{"compound": "tetragonal Sr2Cu3Se2O2", "space_group": "I4/mmm", "system": "neutral selenium self-interstitial, 36-atom cell, from the pure elements", "method": "r²SCAN+SOC", "remark": "doubtful: it includes the strain energy of another functional's geometry", "defect formation energy [eV]": 2.15}
{"compound": "orthorhombic GaAl2As2Sb", "space_group": "Imm2", "system": "neutral arsenic vacancy defect, 30-atom cell, from the pure elements", "method": "r²SCAN", "defect formation energy [eV]": 4.27}
{"compound": "hexagonal SbSeCl", "space_group": "P6_3mc", "system": "atomically thin sheet, 1 layer", "method": "PET-MAD-S 1.6+D3(BJ) (machine-learned potential)", "cleavage energy [J/m2]": 0.29}
{"compound": "orthorhombic TiCoGa2", "space_group": "Cmcm", "method": "PBEsol+DMFT", "calculated band gap [eV]": 0.00}
{"compound": "tetragonal Sr2Cu(101)", "space_group": "I4/mcm", "system": "10.3 Å film", "method": "HSE", "calculated band gap [eV]": 0.00}
{"compound": "tetragonal Sc4Ir3Ag", "space_group": "P4/mmm", "system": "neutral iridium vacancy defect (8-fold site), 32-atom cell", "method": "LDA", "density of states within about 0.4 eV of the Fermi level [states/eV per atom]": 0.625}
{"compound": "tetragonal SnGe2", "space_group": "I4_1/amd", "system": "aluminum incorporated on the tin sublattice, 1 in 10", "method": "LDA", "density of states within about 0.4 eV of the Fermi level [states/eV per atom]": 0.150}
{"compound": "monoclinic MgB2F8", "space_group": "C2/m", "system": "neutral boron vacancy defect, 33-atom cell", "method": "r²SCAN+D3(BJ)", "net spin moment of the cell [μB]": 1, "largest spin moment on one atom [μB]": 0.501}
{"compound": "Pt2CuS4", "space_group": "P-1", "method": "r²SCAN", "lattice constant a [Å]": 6.228, "lattice constant b [Å]": 6.395, "lattice constant c [Å]": 6.937}
{"compound": "hexagonal Zr4C2SbS", "space_group": "P-6m2", "method": "r²SCAN", "density of states within about 0.4 eV of the Fermi level [states/eV per atom]": 0.367}
{"compound": "cubic NbCo4Ni", "space_group": "F-43m", "system": "neutral antisite nickel on the cobalt sublattice, 24-atom cell", "method": "HSE", "density of states within about 0.4 eV of the Fermi level [states/eV per atom]": 0.404, "spin polarisation near the Fermi level [%]": -31.51, "net spin moment of the cell [μB]": 26.61, "largest spin moment on one atom [μB]": 2.148}
{"compound": "tetragonal ScAgTe2(001)", "space_group": "P-42_1m", "system": "4.6 Å film", "method": "r²SCAN+D3(BJ)", "surface energy [J/m2]": 0.32}
{"compound": "monoclinic NbWS4", "space_group": "Cm", "system": "tantalum incorporated on the niobium sublattice (site 1 of 2), 1 in 6", "method": "r²SCAN+D3(BJ)", "density of states within about 0.4 eV of the Fermi level [states/eV per atom]": 0.348}
{"compound": "zinc-blende ZnPo", "system": "neutral fluorine interstitial defect, 32-atom cell, Zn-rich", "method": "PET-MAD-S 1.6 (machine-learned potential)", "defect formation energy [eV]": -2.20}
{"compound": "Gd2CoAl4Ge2", "space_group": "I4/mmm", "method": "r²SCAN+SOC", "net moment [μB/atom]": 1.58}
{"compound": "tetragonal Ga2S2Se", "space_group": "I4_1md", "system": "neutral gallium vacancy defect, 40-atom cell", "method": "GGA-PBEsol", "net spin moment of the cell [μB]": 1, "largest spin moment on one atom [μB]": 0.288}
{"compound": "rhombohedral MgNiO3", "space_group": "R-3", "method": "GGA-PBEsol", "hole mass (harmonic mean over directions) [m_e]": 4.423, "shear modulus (Hill average) [GPa]": 90.25, "Young's modulus (Hill average) [GPa]": 231.7, "elastic constant C11 [GPa]": 317.8, "elastic constant C12 [GPa]": 136.5}
{"compound": "NbMo3Se6Te2", "space_group": "P3m1", "system": "P substituting for Te (site 1 of 2), 1 in 8", "method": "PET-OMAD-S (machine-learned potential)", "remark": "doubtful: it includes the strain energy of another functional's geometry", "substitution energy [eV]": 0.02}
{"compound": "orthorhombic ScPtGaAl", "space_group": "Cmc2_1", "method": "optB88-vdW", "density of states within about 0.2 eV of the Fermi level [states/eV per atom]": 0.400}
{"compound": "orthorhombic Au7InSn2Sb2", "space_group": "Fmmm", "system": "silver incorporated on the gold sublattice (6-fold site), 1 in 14", "method": "r²SCAN", "density of states within about 0.4 eV of the Fermi level [states/eV per atom]": 0.420}
{"compound": "trigonal PdSeS", "space_group": "P3m1", "system": "atomically thin sheet, 3 layers", "method": "r²SCAN+D3(BJ)", "mean distance to the nearest neighbour [Å]": 2.440, "height between the outermost atoms [Å]": 12.40, "mean spacing of the layers [Å]": 4.919}
{"compound": "rhombohedral BaCa3Ir", "space_group": "R-3m", "system": "potassium incorporated on the barium sublattice, 1 in 7", "method": "HSE", "density of states within about 0.4 eV of the Fermi level [states/eV per atom]": 0.595}
{"compound": "SrPdAg4", "space_group": "P-6m2", "system": "neutral O interstitial, 36-atom cell, from the pure elements", "method": "GGA-PBEsol", "defect formation energy [eV]": -1.93}
{"compound": "monoclinic ZrSSe", "space_group": "P2/m", "system": "atomically thin sheet, 2 layers", "method": "HISS", "ionization energy [eV]": 6.81}
{"compound": "cubic TiAl3", "method": "r²SCAN+D3(BJ)-ATM", "density of states within about 0.4 eV of the Fermi level [states/eV per atom]": 0.509}
{"compound": "tetragonal TiPd6In", "space_group": "P4/mmm", "system": "neutral palladium vacancy defect (next to 2 In, 8 Pd and 2 Ti), 32-atom cell", "method": "r²SCAN", "mean outward shift of the defect site's first shell of neighbours [Å]": -0.046, "largest shift of a host atom [Å]": 0.141}
{"compound": "monoclinic Hg3S2Se(010)", "space_group": "Cc", "system": "12.7 Å film", "method": "GGA-PBEsol", "electron affinity [eV]": 5.04}
{"compound": "trigonal SrMnTeO6", "space_group": "P312", "system": "neutral strontium self-interstitial, 27-atom cell", "method": "GGA-PBEsol", "net spin moment of the cell [μB]": 10.93, "largest spin moment on one atom [μB]": 3.216}
{"compound": "orthorhombic Ca3VN3(001)", "space_group": "Cmcm", "system": "12.5 Å film", "method": "r²SCAN+D3(BJ)", "electron affinity [eV]": 2.56}
{"compound": "orthorhombic La2PTe", "space_group": "Pmmn", "method": "HSE03", "calculated band gap [eV]": 0.00}
{"compound": "NbSiSe", "space_group": "P4/nmm", "method": "HSEsol", "density of states within about 0.4 eV of the Fermi level [states/eV per atom]": 0.339}
{"compound": "rhombohedral RhPt4(10-11)", "space_group": "R-3m", "system": "9.5 Å film", "method": "PET-OMAD-S (machine-learned potential)", "surface energy [J/m2]": 2.07}